PbSbO2I (P21/m)
functional: mBEEF
volume per atom: 26.5 Å^3/atom

ordered PbGe0.25Sn0.75 (No. 8)
functional: vdW-DF2
volume per atom: 42.7 Å^3/atom